Within r²SCAN on r²SCAN+rVV10 geometries, a T-phase (P42/nmc) Hf0.5Zr0.5O2 (001) film with 6 layers of metal ions and vacuum on both sides (orientation referred to a 3.6 × 3.6 × 5.2 Å cell, alternate Hf and Zr planes, in-plane dimensions relaxed with areas kept as cut, clean slab) (remark: not checked against measurements; the film left that phase as it relaxed, and what it became depends on the search) is found to have a surface excess energy per unit area relative to the parent crystal, averaged over both sides of 0.823 J m-2 and a ΔE_tot w.r.t. the bulk P21/c phase of 333.1 meV per cation.